## amorphous InGaZnO4, O atom (bonded to 1 In, 2 Ga and 1 Zn; 3.44 Å from the defect) at an O vacancy holding one H (charge +1; as H on metal; the missing O was bonded to 3 In and 1 Ga; nearest metals In at 1.9 Å, In at 2.1 Å, Ga at 2.4 Å, In at 2.4 Å and Ga at 3.3 Å)
r2SCAN results
remark: not checked against measurements; a learned potential made the glass; includes a lasting rearrangement of the glass; without the cell's charged background, about 0.2 eV higher per unit of positive charge; with the core hole its sign may differ
initial-state chemical shift of the O 1s binding energy from its mean in the defect-free film: 0.36 eV
initial-state oxygen 1s core-electron binding energy minus that of the same atom without the defect: 0.04 eV